{"compound": "gaseous InH2Br", "system": "name: bromodihydridoindium", "method": "ωB97M-V//ωB97X-D3(BJ)", "change in the cation's energy on relaxing from the neutral's geometry [eV]": -0.39, "change in the anion's energy on relaxing from the neutral's geometry [eV]": -0.63}
{"compound": "gaseous CrF5", "system": "name: chromium pentafluoride", "method": "ωB97M-V//ωB97X-D3(BJ)", "remark": "a ground state's spin is unsure; spin-contaminated", "change in the cation's energy on relaxing from the neutral's geometry (the cation is in loosely held pieces) [eV]": -0.16}
{"compound": "gaseous Ga(EtCp)", "system": "name: (ethylcyclopentadienyl)gallium", "method": "ωB97M-V//ωB97X-D3(BJ)", "change in the cation's energy on relaxing from the neutral's geometry [eV]": -0.53}
{"compound": "gaseous SiHFClBr", "system": "name: bromochlorofluorosilane", "method": "ωB97M-V//ωB97X-D3(BJ)", "change in the cation's energy on relaxing from the neutral's geometry [eV]": -0.50}
{"compound": "gaseous Ga(O)H", "system": "name: hydridooxogallium", "method": "ωB97M-V//ωB97X-D3(BJ)", "change in the cation's energy on relaxing from the neutral's geometry [eV]": -0.22}
{"compound": "gaseous Si(allyl)F3", "system": "name: (allyl)trifluorosilane", "method": "ωB97M-V//ωB97X-D3(BJ)", "change in the cation's energy on relaxing from the neutral's geometry [eV]": -0.52}
{"compound": "gaseous InF(NH2)2", "system": "name: diamidofluoroindium", "method": "ωB97M-V//ωB97X-D3(BJ)", "change in the cation's energy on relaxing from the neutral's geometry [eV]": -0.89}
{"compound": "gaseous Cu(OMe)2", "system": "name: dimethoxocopper", "method": "ωB97M-V//ωB97X-D3(BJ)", "remark": "a ground state's spin is unsure; spin-contaminated", "change in the cation's energy on relaxing from the neutral's geometry [eV]": -0.16}
{"compound": "gaseous SiMeBr3", "system": "name: tribromo(methyl)silane", "method": "ωB97M-V//ωB97X-D3(BJ)", "change in the cation's energy on relaxing from the neutral's geometry [eV]": -0.56}
{"compound": "gaseous Co(acac)", "system": "name: (acetylacetonato)cobalt", "method": "ωB97M-V//ωB97X-D3(BJ)", "change in the cation's energy on relaxing from the neutral's geometry [eV]": -0.18, "change in the anion's energy on relaxing from the neutral's geometry [eV]": -0.19}
{"compound": "gaseous TeOBr", "system": "name: bromooxotellurium", "method": "ωB97M-V//ωB97X-D3(BJ)", "change in the cation's energy on relaxing from the neutral's geometry [eV]": -0.10}
{"compound": "gaseous CdH2", "system": "name: cadmium dihydride", "method": "ωB97M-V//ωB97X-D3(BJ)", "change in the cation's energy on relaxing from the neutral's geometry [eV]": -0.17}